{"formula": "SrCa3Ge2O8", "sg": "Pm", "xc": "MACE-MPA-0 (machine-learned potential)", "volume per atom [Å³/atom]": 12.7}
{"formula": "CsRbCu₄V₂S₈", "sg": "#6", "xc": "r2SCAN+rVV10+SOC", "computed VBM–CBM gap [eV]": 1.28}